Calculated properties

the (110) surface of rock salt (Fm-3m) ZnO (clean, lowest-energy termination found) was studied in r2SCAN+rVV10 (remark: not checked against measurements), where its surface formation energy equals 2.02 J/m2.
the (201) surface of antipolar orthorhombic (Pbca) Hf₀.₅Zr₀.₅O₂ (a the long axis, H2O chemical potential -1.0 eV versus a free molecule at 0 K, lowest-energy termination among those found) was studied in r2SCAN+rVV10 (remark: this method missed its lab check), where its surface formation energy equals 1.23 J/m2.